{"formula": "free-standing (112) slab of tetragonal (P42/nmc) HfO₂ with 8 cation layers", "case": "Miller indices referred to a 3.6 × 3.6 × 5.2 Å cell, 3 HCl adsorbed per 36 Å² surface cell on each side", "xc": "r²SCAN+rVV10", "remark": "not checked against measurements; it may have no barrier to the lower form; sensitive to the arrangement of H; only metastable", "distance between cation planes 7 and 8, counting from the side with the higher vacuum potential [angstrom]": 1.833}